First-principles data

DFT-r2SCAN gives MgZnSi$_{2}$O$_{6}$ (space group C2/c) a rms displacement at 298 K (Si, a) of 0.063 Å, a rms displacement at 298 K (Si, b) of 0.069 Å, a rms displacement at 298 K (Si, c) of 0.061 Å, a rms displacement at 298 K (O, a) of 0.079 Å, a rms displacement at 298 K (O, b) of 0.092 Å and a rms displacement at 298 K (O, c) of 0.079 Å.
DFT-r2SCAN predicts that BaMnSi$_{2}$S$_{6}$ (space group C2/c) has a rms displacement at 298 K (Si, a) of 0.085 Å, a rms displacement at 298 K (Si, b) of 0.097 Å, a rms displacement at 298 K (Si, c) of 0.089 Å, a rms displacement at 298 K (S, a) of 0.107 Å, a rms displacement at 298 K (S, b) of 0.109 Å and a rms displacement at 298 K (S, c) of 0.105 Å.
DFT-r2SCAN gives Al$_{2}$(HPO$_{3}$)$_{3}$ (aluminum phosphite) (space group P6$_{3}$/m) a rms displacement at 298 K (O, c) of 0.087 Å and a rms displacement at 298 K (O, perpendicular to c) of 0.109 Å.
DFT-r2SCAN predicts that RbInP$_{2}$O$_{7}$ (rubidium indium pyrophosphate) (space group P2$_{1}$/c) has a rms displacement at 298 K (Rb, a) of 0.135 Å, a rms displacement at 298 K (Rb, b) of 0.150 Å, a rms displacement at 298 K (Rb, c) of 0.128 Å, a rms displacement at 298 K (In, a) of 0.079 Å, a rms displacement at 298 K (In, b) of 0.071 Å and a rms displacement at 298 K (In, c) of 0.083 Å.